1. GeAs$_2$S$_2$Te$_2$ (space group Imm2), using the GeSb$_2$S$_2$Te$_2$ cell parameters: r2SCAN mean distance to the nearest neighbour 2.407 Å, mean distance from the As site to its 6 nearest neighbours 2.941 Å
2. La$_2$NiCu (space group Amm2), +2.25% [100]/[001] shear strain: r2SCAN mean distance to the nearest neighbour 2.794 Å, shortest distance from Ni to its first shell of neighbours 2.657 Å, longest distance from Ni to its first shell of neighbours 3.411 Å
3. ferroelectric lithium metaniobate (space group R3c), +6.75% [0001]/[11$\bar{2}$0] shear strain: HSE06 mean distance to the nearest neighbour 1.887 Å, shortest distance from Li to its first shell of neighbours 1.987 Å, longest distance from Li to its first shell of neighbours 2.239 Å
4. CsPtF6 (space group R-3m), -3% uniaxial strain along [1-100], other dimensions held: r2SCAN mean distance to the nearest neighbour 2.037 Å, shortest distance from Cs to its first shell of neighbours 2.949 Å, longest distance from Cs to its first shell of neighbours 3.235 Å
5. CrHgO$_2$ (space group R$\bar{3}$m), magnetic moments in a 90° spiral: PBEsol mean distance to the nearest neighbour 2.116 Å
6. PbCd$_2$ZnSe$_4$ (space group Cm), (010) plane strained biaxially by +1.6%, remaining dimensions unchanged: HSE06 mean distance to the nearest neighbour 2.616 Å, shortest distance from Se to its first shell of neighbours 2.487 Å, longest distance from Se to its first shell of neighbours 2.877 Å
7. LaScAl$_2$O$_6$ (space group P4/mmm), +1.5% [100]/[001] shear strain: r2SCAN mean distance to the nearest neighbour 1.996 Å, shortest distance from Sc to its first shell of neighbours 2.555 Å, longest distance from Sc to its first shell of neighbours 2.621 Å
8. Ti2TeSe (space group P-6m2), on the lattice of Zr2TeSe: r2SCAN mean distance to the nearest neighbour 2.797 Å, mean distance from the Ti site to its 6 nearest neighbours 2.846 Å
9. AgMnTiS$_4$ (space group Imma), (001) plane strained biaxially by +3%, remaining dimensions unchanged: r2SCAN mean distance to the nearest neighbour 2.459 Å, shortest distance from Mn to its first shell of neighbours 2.443 Å, longest distance from Mn to its first shell of neighbours 2.683 Å
10. TaW$_7$ (space group P4/mmm), (100) plane strained biaxially by +2%, remaining dimensions unchanged: r2SCAN mean distance to the nearest neighbour 2.773 Å, shortest distance from Ta to its first shell of neighbours 2.789 Å, longest distance from Ta to its first shell of neighbours 2.824 Å
11. LaTlS$_2$ (space group R$\bar{3}$m), using the LaTlSe$_2$ cell parameters: r2SCAN mean distance to the nearest neighbour 3.084 Å, mean distance from the S site to its 6 nearest neighbours 3.206 Å
12. Ti$_3$Co$_3$GeSi$_2$ (space group P$\bar{6}$), ε = +3% along [0001], all other strain components zero: r2SCAN mean distance to the nearest neighbour 2.422 Å, shortest distance from Si to its first shell of neighbours 2.315 Å, longest distance from Si to its first shell of neighbours 2.635 Å
13. Ag2YAsO4 (space group P2/m), on the lattice of Na2YAsO4: r2SCAN mean distance to the nearest neighbour 2.236 Å, mean distance from the Ag site to its 6 nearest neighbours 2.507 Å
14. Sc$_5$PdIn$_4$ (space group P4/mmm), using the Sc$_5$PdGe$_4$ cell parameters: r2SCAN mean distance to the nearest neighbour 2.888 Å, mean distance from the In site to its 12 nearest neighbours 3.019 Å
15. Sr$_2$PtLi (space group R3m), using the Sr$_2$PtZn cell parameters: r2SCAN mean distance to the nearest neighbour 2.889 Å, mean distance from the Li site to its 3 nearest neighbours 2.549 Å
16. Sn$_2$STe (space group P4/mmm), using the Pb$_2$STe cell parameters: PBEsol mean distance to the nearest neighbour 3.096 Å, mean distance from the Sn site to its 6 nearest neighbours 3.101 Å
17. Pb$_4$MgS$_3$Se$_2$ (space group I4mm), +4.5% [100]/[001] shear strain: HSE06 (remark: doubtful: the cells may differ in a second way, such as a distortion that only some of them made, so their differences needn't come from the stated change) mean distance to the nearest neighbour 2.735 Å, shortest distance from Pb to its first shell of neighbours 2.791 Å, longest distance from Pb to its first shell of neighbours 3.398 Å
18. TiIr$_2$Ni (space group I$\bar{4}$m2), using the TiCo$_2$Ni cell parameters: r2SCAN mean distance to the nearest neighbour 2.534 Å, mean distance from the Ir site to its 12 nearest neighbours 2.548 Å
19. Pt4NiCu3 (space group P4/mmm), +3% uniaxial strain along [100], other dimensions held: PBEsol mean distance to the nearest neighbour 2.613 Å, shortest distance from Ni to its first shell of neighbours 2.604 Å, longest distance from Ni to its first shell of neighbours 2.761 Å
20. Pt$_2$AgIn$_4$ (space group R$\bar{3}$m), using the Ni$_2$AgIn$_4$ cell parameters: r2SCAN mean distance to the nearest neighbour 2.667 Å, mean distance from the Pt site to its 8 nearest neighbours 2.686 Å
21. C6H12Te2 (space group P-1), on the lattice of C6H12Se2: HSE06+D3 mean distance to the nearest neighbour 1.205 Å, mean distance from the Te site to its first shell of neighbours 2.055 Å
22. Hg2Cd3Se3Te2 (space group Cm), on the lattice of Hg2Zn3Se3Te2: HSE06 mean distance to the nearest neighbour 2.592 Å, mean distance from the Cd site to its 4 nearest neighbours 2.623 Å
23. PdAu$_5$Zn$_4$ (space group Cmmm), using the PdAu$_5$Cu$_4$ cell parameters: r2SCAN mean distance to the nearest neighbour 2.669 Å, mean distance from the Zn site to its 12 nearest neighbours 2.726 Å
24. V$_3$Mo$_2$Cr$_4$ (space group P$\bar{3}$m1), +1.5% [1$\bar{1}$00]/[11$\bar{2}$0] shear strain: r2SCAN mean distance to the nearest neighbour 2.512 Å, shortest distance from Cr to its first shell of neighbours 2.471 Å, longest distance from Cr to its first shell of neighbours 2.608 Å